Simulation summary

[CCSD(T)//PBE0-D3(BJ)] gas-phase reaction LaCp2(vinyl) → LaCp2 + vinyl (remark: not checked against measurements; a large T1 diagnostic): bond dissociation enthalpy at 298 K = 334.0 kJ/mol
[PBE0-D3(BJ)] gas-phase reaction Ru(dmap)3 → Ru(dmap)2 + dmap, dmap: 1-dimethylamino-2-propoxo (remark: not checked against measurements; a ground state's spin is unsure): bond dissociation enthalpy at 298 K = 240.6 kJ/mol, reaction entropy at 298 K and 1 bar = 252 J/(mol K)
[CCSD(T)//PBE0-D3(BJ)] gas-phase reaction V(NtBu)F3 → V(NtBu)F2 + F: bond dissociation enthalpy at 298 K = 495.3 kJ/mol
[PBE0-D3(BJ)] gas-phase reaction MoF2 → MoF + F: bond dissociation enthalpy at 298 K = 496.4 kJ/mol, reaction entropy at 298 K and 1 bar = 114 J/(mol K)
[ωB97M(2)//PBE0-D3(BJ)] gas-phase reaction BH2Et → BH2 + Et (remark: not checked against measurements): bond dissociation enthalpy at 298 K = 431.3 kJ/mol
[ωB97M(2)//PBE0-D3(BJ)] gas-phase reaction Ru(PhEt)(dmbd) → Ru(dmbd) + PhEt, PhEt: ethylbenzene, dmbd: 2,3-dimethylbutadiene (remark: not checked against measurements; far from the other functionals): bond dissociation enthalpy at 298 K = 361.7 kJ/mol
[CCSD(T)//PBE0-D3(BJ)] gas-phase reaction GeH → Ge + H: bond dissociation enthalpy at 298 K = 268.4 kJ/mol
[ωB97M(2)//PBE0-D3(BJ)] gas-phase reaction Ge(NMe2)3(OH) → Ge(NMe2)2(OH) + NMe2 (remark: not checked against measurements): bond dissociation enthalpy at 298 K = 316.7 kJ/mol
[ωB97M-V//PBE0-D3(BJ)] the gas-phase reaction AlH2(NEt2) → AlH(NEt2) + H (remark: not checked against measurements): bond dissociation enthalpy at 298 K = 367.6 kJ/mol, Gibbs energy of reaction at 298 K and 1 bar = 331 kJ/mol, Gibbs energy of reaction at 500 K and 1 bar = 306 kJ/mol, Gibbs energy of reaction at 700 K and 1 bar = 280 kJ/mol
[ωB97M(2)//PBE0-D3(BJ)] gas-phase reaction PdCl2(tmeda) → PdCl(tmeda) + Cl, tmeda: tetramethylethylenediamine (remark: not checked against measurements): bond dissociation enthalpy at 298 K = 338.9 kJ/mol
[ωB97M(2)//PBE0-D3(BJ)] gas-phase reaction Zr(OMe)4(OH2) → Zr(OMe)4 + H2O (remark: not checked against measurements): bond dissociation enthalpy at 298 K = 40.2 kJ/mol
[ωB97M-V//PBE0-D3(BJ) in PySCF] gas-phase reaction GeH3(NHtBu) → GeH3 + NHtBu (remark: not checked against measurements): bond dissociation enthalpy at 298 K = 328.0 kJ/mol
[CCSD(T)//PBE0-D3(BJ)] gas-phase reaction Mg(acac)2(OMe2) → Mg(acac)2 + Me2O, acac: acetylacetonato (remark: not checked against measurements): bond dissociation enthalpy at 298 K = 47.3 kJ/mol
[CCSD(T)//PBE0-D3(BJ)] gas-phase reaction TaCl5(NH2Me) → TaCl5 + MeNH2 (remark: not checked against measurements): bond dissociation enthalpy at 298 K = 132.5 kJ/mol
[CCSD(T)//PBE0-D3(BJ)] the gas-phase reaction GeH3Br → GeH3 + Br: bond dissociation enthalpy at 298 K = 340.5 kJ/mol
[PBE0-D3(BJ)] the gas-phase reaction LaCp2(NEt2) → LaCp2 + NEt2 (remark: not checked against measurements): bond dissociation enthalpy at 298 K = 325.7 kJ/mol, reaction entropy at 298 K and 1 bar = 177 J/(mol K)
[CCSD(T)//PBE0-D3(BJ)] gas-phase reaction TaF(OH)4 → TaF(OH)3 + OH (remark: not checked against measurements): bond dissociation enthalpy at 298 K = 489.5 kJ/mol
[ωB97M(2)//PBE0-D3(BJ)] gas-phase reaction GeF4(NH2Me) → GeF4 + MeNH2 (remark: not checked against measurements): bond dissociation enthalpy at 298 K = 85.7 kJ/mol
[PBE0-D3(BJ)] gas-phase reaction ZrF3 → ZrF2 + F (remark: not checked against measurements; a ground state's spin is unsure): bond dissociation enthalpy at 298 K = 657.8 kJ/mol, reaction entropy at 298 K and 1 bar = 136 J/(mol K)
[CCSD(T)//PBE0-D3(BJ)] gas-phase reaction SiF3(OEt) → SiF3 + OEt (remark: not checked against measurements): bond dissociation enthalpy at 298 K = 534.2 kJ/mol
[CCSD(T)//PBE0-D3(BJ)] gas-phase reaction AlEt2Cl → AlEtCl + Et (remark: not checked against measurements): bond dissociation enthalpy at 298 K = 321.6 kJ/mol
[ωB97M-V//PBE0-D3(BJ)] gas-phase reaction GeCl4(CO) → GeCl4 + CO (remark: not checked against measurements; a ligand is only loosely held): bond dissociation enthalpy at 298 K = 2.4 kJ/mol, Gibbs energy of reaction at 298 K and 1 bar = -22 kJ/mol, Gibbs energy of reaction at 500 K and 1 bar = -42 kJ/mol, Gibbs energy of reaction at 700 K and 1 bar = -63 kJ/mol
[r2SCAN-D4//PBE0-D3(BJ)] gas-phase reaction Ta(NtBu)(NEtMe)3 → Ta(NtBu)(NEtMe)2 + NEtMe (remark: not checked against measurements): bond dissociation enthalpy at 298 K = 354.7 kJ/mol
[ωB97M(2)//PBE0-D3(BJ)] gas-phase reaction SiHBr3 → SiHBr2 + Br: bond dissociation enthalpy at 298 K = 381.1 kJ/mol
[ωB97M(2)//PBE0-D3(BJ)] gas-phase reaction GeFCl3 → GeFCl2 + Cl: bond dissociation enthalpy at 298 K = 381.6 kJ/mol
[ωB97M-V//PBE0-D3(BJ)] gas-phase reaction TiCl3(acac) → TiCl3 + acac, acac: acetylacetonato (remark: not checked against measurements; unsure, as CCSD(T) disagrees): bond dissociation enthalpy at 298 K = 345.4 kJ/mol, Gibbs energy of reaction at 298 K and 1 bar = 283 kJ/mol, Gibbs energy of reaction at 500 K and 1 bar = 240 kJ/mol, Gibbs energy of reaction at 700 K and 1 bar = 198 kJ/mol
[ωB97M-V//PBE0-D3(BJ)] gas-phase reaction InCl2(OEt) → InCl2 + OEt (remark: not checked against measurements): bond dissociation enthalpy at 298 K = 281.3 kJ/mol, Gibbs energy of reaction at 298 K and 1 bar = 228 kJ/mol, Gibbs energy of reaction at 500 K and 1 bar = 189 kJ/mol, Gibbs energy of reaction at 700 K and 1 bar = 150 kJ/mol
[ωB97M-V//PBE0-D3(BJ)] gas-phase reaction GaBr → Ga + Br (remark: not checked against measurements): bond dissociation enthalpy at 298 K = 392.8 kJ/mol, Gibbs energy of reaction at 298 K and 1 bar = 365 kJ/mol, Gibbs energy of reaction at 500 K and 1 bar = 346 kJ/mol, Gibbs energy of reaction at 700 K and 1 bar = 326 kJ/mol
[ωB97M(2)//PBE0-D3(BJ)] the gas-phase reaction Zn(NEt2)2 → Zn(NEt2) + NEt2 (remark: not checked against measurements): bond dissociation enthalpy at 298 K = 313.5 kJ/mol
[PBE0-D3(BJ)] gas-phase reaction Rh(iPr-amd)(C2H4)2 → Rh(iPr-amd)(C2H4) + C2H4, iPr-amd: N,N'-diisopropylacetamidinato (remark: not checked against measurements): bond dissociation enthalpy at 298 K = 151.2 kJ/mol, reaction entropy at 298 K and 1 bar = 185 J/(mol K)
[r2SCAN-D4//PBE0-D3(BJ)] gas-phase reaction TiF4(NH2Me) → TiF4 + MeNH2 (remark: not checked against measurements): bond dissociation enthalpy at 298 K = 87.7 kJ/mol
[PBE0-D3(BJ)] gas-phase reaction MgCp2(py) → MgCp2 + pyridine, py: pyridine (remark: not checked against measurements): bond dissociation enthalpy at 298 K = 38.3 kJ/mol, reaction entropy at 298 K and 1 bar = 144 J/(mol K)